First-principles data

| compound | symmetry | system | functional | remark | result | expt. |
|---|---|---|---|---|---|---|
| GeSiCSn | R3m | - | rev-vdW-DF2 | - | cell volume per atom 17.7 Å³ per atom | - |
| zinc blende gallium nitride | F-43m | - | PBE+D3(BJ) | - | calculated Eg (direct) 1.678 eV | band gap 3.3 eV (zincblende, low temperature) |
| MoKCsF6 | F-43m | under uniaxial strain of +2.4% in the [111] direction, other dimensions fixed | DFT-LDA | - | DOS within ~0.2 eV of EF 0.818 states/eV per atom; spin polarization near the Fermi level 100 %; maximum spin magnetic moment on a single atom 1.602 Bohr magnetons; elastic strain energy 0.192 meV per atom; uniaxial stress (tension positive) 0.733 GPa | - |
| LuYZrTa | Pmm2 | -2.25% biaxial strain in the (001) plane | GGA-PBEsol | - | cell volume per atom 23.0 Å³ per atom | - |
| Ta5SbAs3 | Cm | under biaxial strain of +1% in the (001) plane | r2SCAN meta-GGA | - | DOS within ~0.2 eV of EF 0.329 states/eV per atom | - |
| AlGa2PAs2 | Cm | under biaxial strain of -2% in the (001) plane | PET-OMAD-S (machine-learned potential) | - | elastic strain energy 6.994 meV per atom; average in-plane stress (tensile positive) -2.596 GPa | - |
| ScCuCl4 | Cmmm | P = 6 GPa | MACE-MPA-0 (machine-learned potential) | - | cell volume per atom 20.5 Å³ per atom | - |
| PtZrS4 | P2/m | uniaxial [010] strain of -1.5% | PBE+D3(BJ) | - | lattice parameter a 5.638 Å; b 3.554 Å; length of lattice vector c 5.851 Å; D_calc 5.877 g cm⁻³; mean nearest-neighbour distance 2.448 Å; minimum distance from Zr to its nearest neighbors 2.545 Å | - |
| Mg2GeSiN4 | Pc | - | PBE0 | - | calculated bandgap energy 5.83 eV | - |
| Ni2CoRu2Si10 | R3m | - | PET-OMat-S (machine-learned potential) | - | cell volume per atom 14.0 Å³ per atom | - |
| 3R-molybdenum disulphide | R3m | - | PBE+D3(BJ) | - | calculated Eg (direct) 1.767 eV | - |
| MnPtCoFe | Pmmm | - | SevenNet-0 (machine-learned potential) | not the ground state | G_Hill 63.70 GPa; polycrystalline Young's modulus (Hill) 173.1 GPa; Poisson's ratio (Hill) 0.359; polycrystalline longitudinal elastic wave velocity vl 4.873 km/s; polycrystalline transverse sound velocity 2.287 km/s; Debye temperature from elastic constants 330.8 K | - |